Simulation summary

## NbC [Fm-3m], cleavage on the (211) plane, a cut that shares one atomic plane's atoms between the two sides, with C outermost on one side and Nb on the other
DFT (r2SCAN) results
longitudinal elastic stiffness along the plane's normal: 583 GPa

## silicon nitride (Si3N4) [P6_3/m, hexagonal], mode I cleavage on (11-20), beta-Si3N4 lattice, parted within an atomic layer whose atoms are distributed over the two halves, each ending in N
DFT (r2SCAN) results
longitudinal elastic stiffness along the plane's normal: 440 GPa